When atomic Ni adsorbed on Al/Ni-terminated NiAl(110) is calculated with r²SCAN+rVV10//rev-vdW-DF2 (remark: the same calculation in rev-vdW-DF2 missed its lab check), the E_f vs. bulk Ni is 1.20 eV.
When the pre-reactive complex of the abstraction ScCl3 + H → ScCl2 + HCl in the gas phase (multiplicity = 2) is calculated with PW6B95-D3(BJ)//ωB97X-D3(BJ) (remark: not checked against measurements), the H(298 K) − ΣH(free reactants, 298 K) is -20.2 kJ mol⁻¹.
When an isolated neutral Na–Sc atom pair (lowest state identified, atoms colliding head-on, vs. initial relative kinetic energy) is calculated with scalar-relativistic ωB97M-V (remark: not checked against measurements), the classical turning point at 1 eV is 2.245 Å, the classical turning point at 3 eV is 1.848 Å, the classical turning point at 10 eV is 1.482 Å, the classical turning point at 30 eV is 1.187 Å, the classical turning point at 100 eV is 0.861 Å and the classical turning point at 300 eV is 0.609 Å.
We ran ωB97M-V/SMD//B3LYP-D4 on attack by H2O2, with retention of its O–O bond, that ruptures the Ge–O bond of a GeF3-OGe(OH)3 cluster representing GeO2 in aqueous medium (extra explicit waters: 3, etchant: 1 M, mechanism: associative) (remark: this method missed its lab check) and found that its ΔEel(TS4, H transfer) vs. separated reactants is -91.0 kJ mol⁻¹, its electronic energy of the fourth intermediate (an adduct) with respect to the isolated reactants is -106.7 kJ mol⁻¹, its electronic energy of the fifth transition state relative to the separated reactants (H transfer) is -92.5 kJ/mol, its electronic energy of INT5 (adduct) relative to the isolated reactants is -83.3 kJ mol⁻¹, its electronic energy of the sixth transition state relative to the separated reactants (Ge-O breaks) is -67.1 kJ/mol and its electronic energy ΔE of the product complex referenced to the free reactants is -95.5 kJ mol⁻¹.
We ran scalar-relativistic CCSD(T) on an isolated neutral Ne–Ir atom pair (pair energy minus the sum of the isolated-atom energies, lowest state found) (remark: not checked against measurements) and found that its pair interaction energy at an interatomic distance of 0.3 Å is 4711.3 eV, its pair interaction energy at an interatomic distance of 0.35 Å is 3143.5 eV, its pair interaction energy at an interatomic distance of 0.4 Å is 2185.1 eV, its pair interaction energy at an interatomic distance of 0.45 Å is 1563.7 eV, its pair interaction energy at an interatomic distance of 0.5 Å is 1136.4 eV and its pair interaction energy at an interatomic distance of 0.6 Å is 617.4 eV.
When P63mc 4H-SiC with 2.08% Al occupancy of the Si sublattice (1.0×10²¹ cm⁻³) (charge-neutral periodic doping, hexagonal site bonded to 4 carbon atoms, cell fixed to the undoped r2SCAN lattice, dopant site symmetry 3m, no spin-orbit interaction) is calculated with LAK on r²SCAN geometries (remark: not checked against measurements; another form is close in energy, and other methods may prefer it), the VBM shift upon doping, with host-core alignment is 0.068 eV, the valence-band-edge spectral weight after doping is 95 %, the aluminum character of the valence band edge is 1.4 %, the conduction-band shift ΔEc relative to the undoped crystal, aligned at the host cores is 0.057 eV, the spectral weight PKm(k) of the conduction band edge state is 99 % and the projection of the CBM state onto Al is 0.6 %.
We ran ωB97X-D3(BJ) on the complex of WOCl3I with AlClI2 formed when WOCl4 and AlI3 exchange ligands in the gas phase (spin singlet) and found that its distance between the W and Cl atoms whose bond is broken in the reaction is 2.71 Å, its bond order (Mayer) of the W–Cl bond broken on going from reactants to products is 0.40, its distance between the Al and I atoms whose bond is broken in the reaction is 5.41 Å, its bond order (Mayer) of the Al–I bond broken on going from reactants to products is 0.00, its tungsten–iodine distance for the bond that the reaction forms is 2.57 Å and its MBO of the W–I bond that forms in the reaction is 1.29.
We ran r2SCAN meta-GGA on an interstitial Fe atom (Fe(i)) in 4H-CSi (N↑ − N↓ equivalent to 3 μB at q = +1 and 2 μB at q = 0, higher-lying local minimum at q = 0) (remark: such energies were too low in their lab check) and found that its Eem^vert (e⁻ capture, initial q = +1) is 0.79 eV, its Franck-Condon photoionization energy for electron release from charge 0 is 1.65 eV, its photon energy of vertical emission on hole capture at charge 0, if radiative is 0.96 eV and its optical ionization energy (vertical) for hole detrapping from charge +1 is 1.81 eV.
When the reaction N-H* + SiH3(NSi2H6) → N-SiH3* + disilazane (first ligand exchange) on β-Si3N4(0001) bearing 6.0 NH2 groups and 6.0 NH groups per nm² (A = 1.50 nm² per surface cell) is calculated with ωB97M-V//r²SCAN+rVV10 with a CCSD(T) cluster correction (remark: r2SCAN+rVV10 missed its lab check on barriers; a higher saddle may lie on the way; a lower path may exist), the activation energy from the adsorbed state is 1.14 eV, the energy of the transition state above the separated reactants is 0.59 eV, the energy barrier of the reverse surface reaction, from adsorbed products is 1.21 eV and the overall energy barrier including desorption (largest rise from any state to a later one) is 1.14 eV.
We ran DFT-LDA on P42/nmc tetragonal ZrO2 containing 6.25% titanium on the metal sites (in-plane lattice fixed to the polar phase's (111) plane at +1% biaxial strain, most stable orientation of this phase, one Zr30Ti2O64 special quasirandom structure) (remark: not checked against measurements) and found that its mean optical dielectric constant is 5.64.
We ran r²SCAN+rVV10 on the reaction Si-H* + Ir(acac)3 → Si-Ir(acac)2* + Hacac (ligand exchange on a hydrogen-ended surface) on Si(100)-(2×1)-H with singly H-terminated dimer atoms (A = 1.18 nm² per surface cell) (remark: a structure isn't fully relaxed) and found that its change in the pre-reaction adsorption energy on including ZPE is 0.00 eV and its ZPE contribution to the overall reaction energy, with reactants and products both at infinite separation is 0.05 eV.
When CH3Br_ads → CH3_ads + Br_ads on silicon-terminated tetragonal MoSi2(112) is calculated with r²SCAN+rVV10//rev-vdW-DF2 (remark: not checked against measurements), the energy of reaction with all species adsorbed separately is -2.50 eV.
We ran r²SCAN+rVV10 on the etch step (*F)2(*O)2(*OH)GaF → the surface without it + GaF3(g) (GaF3 leaving; once the site has reacted with 3 HF) on bare a-InGaZnO4 slab (surface area of 1.16 nm² per cell) (remark: not checked against measurements; one patch of a glass that a learned potential made; other bonds change too) and found that its overall reaction energy to the desorbed products is 3.58 eV.
We ran ωB97M-V//ωB97X-D3(BJ) on dissociative electron attachment to gas-phase WCl5(SH) yielding WCl4(SH)⁻ + Cl (remark: not checked against measurements; far from the other functionals) and found that its Eth (thermochemical, 0 K) is -1.82 eV.
When the bound N–vacancy pair, with the vacancy on the Ru site, in Al3Ru2 in I4/mmm, No. 139 (N at a site neighboring 5 Al) is calculated with r²SCAN+rVV10 on rescaled r²SCAN geometries (remark: not checked against measurements), the vacancy trapping energy of interstitial nitrogen neglecting zero-point energy (positive when trapping is favorable) is 1.11 eV and the zero-point-corrected vacancy binding energy E_bind of interstitial N (ZPE from r2SCAN, positive when binding is favorable) is 1.12 eV.
When interstitial H at the coincidence interface of B20 CoSi(001) with TiN(001) (one solute atom per 0.77 nm², matched at 4:9 surface cells, rotated by 0°, TiN strained by -2.4% and -2.4%) is calculated with r2SCAN meta-GGA (remark: this method missed its lab check; an idealized interface, with no sites tried inside the TiN; the host has moments that may be an artifact; the interface was relaxed in a higher electronic state), the Rice-Wang strengthening energy per solute atom (positive = strengthening, negative = embrittling), solute remaining on the CoSi surface is -0.56 eV and the W_sep(segregated) − W_sep(clean) per unit area, solute on the CoSi fracture surface is -0.12 J m-2.